Q: What does PBEsol give for AcPdBi (space group P6_3mc)?
A: The ΔE_f is -0.9 eV per atom.

Task: estimate the r2SCAN+rVV10 result for K2PbS2 (space group P-3m1).
Answer: calculated density 3.97 g/cc and cohesion energy 3.16 eV per atom